{"compound": "gas-phase reaction Cu(thd) → Cu + thd", "system": "thd: 2,2,6,6-tetramethyl-3,5-heptanedionato", "method": "PBE0-D3(BJ)", "r(Cu-O), leaving ligand, reactant geometry [angstrom]": 1.872, "total WMBO to the leaving ligand": 0.59, "Σq_Bader over the atoms of the leaving ligand, reactant state [e]": -0.69, "electronic bond dissociation energy without fragment relaxation [kJ mol⁻¹]": 383}